La2ScAlO6 in I4/m, #87 by DFT-PBEsol → mean electron mass 0.67 m_e
Ge2Sc2S2Te3 in Cm, #8, P = 6 GPa by DFT-r2SCAN → mean electron mass 0.48 m_e
CuCrO2 in C2/m, +1.6% uniaxial strain along [001] by DFT-PBEsol → mean electron mass 0.91 m_e
Si2GeO6 in C222, #21, (010) in-plane biaxial strain of -1% by mBJ → mean electron mass 0.63 m_e
B1 KF, P = 2.5 GPa by DFT-r2SCAN → mean electron mass 0.54 m_e
rutile SnO2 in P42/mnm by LAK → mean electron mass 0.22 m_e; vs experimental value: electron mass = 0.3 m_e (density-of-states)
Mg4Ta2Se9 in P-3c1 by DFT-PBEsol → mean electron mass 0.26 m_e
Ge5Si7 in Cm, +1% biaxial strain in the (001) plane, other dimensions held by GFN1-xTB (tight binding) (remark: doubtful) → mean electron mass 0.30 m_e
ScSbSe2Te in R3m, #160 by r²SCAN+rVV10 → mean electron mass 0.61 m_e
MgCd3Zn2S6 in P3m1, #156 by PBE+D4 → mean electron mass 0.16 m_e
rutile-type CaBr2 in P42/mnm, #136 by DFT-PBEsol → mean electron mass 0.78 m_e
Rb2AgInF6 in Fm-3m, #225 by DFT-PBEsol → mean electron mass 0.45 m_e
hexagonal BN, (0001) in-plane biaxial strain of -2% by DFT (LDA) → mean electron mass 0.50 m_e
CsPbI3 in P4/mbm, on the lattice of CsSnI3 by DFT-r2SCAN → mean electron mass 0.19 m_e
CdMgGa4O8 in F-43m, #216 by DFT-PBEsol → mean electron mass 0.24 m_e
Sc2TaNbO8 in P2, #3 by DFT (LDA) (remark: doubtful) → mean electron mass 1.98 m_e
PbTeO3 in P21/m, #11 by r²SCAN+rVV10 → mean electron mass 1.77 m_e
K4ZnAsP in R3m, #160, +1.5% uniaxial strain parallel to [11-20] by DFT-r2SCAN → mean electron mass 0.28 m_e
SnO in Pmn21, #31, (010) in-plane biaxial strain of -2% by r²SCAN+rVV10 → mean electron mass 0.32 m_e
ZnAl2SiO6 in P-3m1, at 4.5 GPa by PBE+D3(BJ) → mean electron mass 0.43 m_e
1T-HfS2 in P-3m1, #164 by LDA (VWN) → mean electron mass 0.55 m_e
LaY2LuO6 in P3m1 by LAK (remark: doubtful) → mean electron mass 1.75 m_e
Cd3ZnSn2O8 in Pm, #6 by DFT-PBEsol → mean electron mass 0.14 m_e
Ba2SnTiO6 in P4/mmm, #123, (110) in-plane biaxial strain of +0.5% by DFT-PBEsol (remark: doubtful) → mean electron mass 0.66 m_e